Compound, System, Theory, Intrinsic atomic orbital charge on Au [e], Intrinsic atomic orbital charge on the 5-aminotetrazolate ligand [e], Intrinsic atomic orbital charge on the hydroxide ligand [e], Intrinsic atomic orbital charge on the most positive H [e]
[Au(CH2N5)(OH)]⁻ anion in water, "linear, singlet, ligand bound by 1 ring N; ligand, in any protonation state: 5-aminotetrazolate", ωB97M-V/SMD//B3LYP-D4 with no outer waters, 0.45, -0.74, -0.71, 0.378